Computed values

Compound  System  Method  Remark  Energy above the lowest structure found for this film [meV per cation]
a free-standing (110) film of 6 cation layers cut from tetragonal (P42/nmc) Hf0.5Zr0.5O2  indexed on a 3.6 × 3.6 × 5.2 Å cell, Hf and Zr in alternate planes, with 2 HF taken up on each face per 26 Å² cell  r2SCAN+rVV10  not checked against measurements; it may have no barrier to the lower form; only metastable  29
isolated slab with 6 metal-atom layers built from bulk P42/nmc ZrO2 in the (110) orientation  indexing cell 3.6 Å × 3.6 Å × 5.2 Å, NH3 uptake of 1 per 26 Å² per side  r2SCAN+rVV10  not checked against measurements; it may have no barrier to the lower form; only metastable  170
substrate-free HfO2 film with a thickness of 6 cation layers, cut parallel to the (010) plane of the polar Pca21 crystal  polar axis: c, biaxial strain: +1.5%, adsorbates: none  r2SCAN+rVV10  not checked against measurements; it may have no barrier to the lower form; only metastable  47